Calculated properties

When monoclinic Zr₅CTe₃ (C2/m, monoclinic) is calculated with DFT-r2SCAN, the heat of formation is -0.87 eV atom⁻¹. We ran DFT-PBEsol on orthorhombic Al₄GaTi₂Ge (Cmmm, orthorhombic) and found that its heat of formation is -0.44 eV atom⁻¹. When orthorhombic SnCd₁₄Se₁₆ (Cmm2, orthorhombic) is calculated with r²SCAN+rVV10, the heat of formation is -0.68 eV atom⁻¹. We ran r²SCAN+rVV10 on monoclinic ordered Rb₀.₅Na₀.₅AlSe₂ (C2, monoclinic) and found that its heat of formation is -1.22 eV atom⁻¹.